Computed values

[r2SCAN] cubic Ge [No. 227], cleavage along a (111) plane decorated with H interstitials, 14.31 H atoms/nm² (2 per primitive in-plane cell), charge-neutral supercell, cleaved between atomic layers 2.46 Å apart (remark: not checked against measurements; the guests by themselves already part the crystal): change in the relaxed work of separation per H atom (its segregation energy from the crystal to the new surface, negative if it embrittles) = -1.06 eV, relative change in the relaxed work of separation (from the pure crystal's) = -99.9 %, relaxed work of separation (both faces together) = 0.002 J/m²
[RPBE on rescaled r2SCAN geometries] cubic Cu [No. 225], cleavage along a (111) plane decorated with H interstitials, 36.17 H atoms/nm² (2 per primitive in-plane cell), charge-neutral supercell, cleaved between atomic layers 2.06 Å apart (remark: the guests by themselves already part the crystal): change in the relaxed work of separation per H atom (its segregation energy from the crystal to the new surface, negative if it embrittles) = -0.43 eV, relative change in the relaxed work of separation (from the pure crystal's) = -107.0 %